Experiment gives Lu2CdSe4 (Fd-3m) a density of 6.76 g/cm³ (spinel, X-ray density). Lu2CdSe4 [Fd-3m] was studied in r2SCAN+rVV10, where its density ρ equals 6.80 g/cm3, its energy relative to competing phases equals -5 meV atom⁻¹ and its E_coh equals 4.75 eV per atom.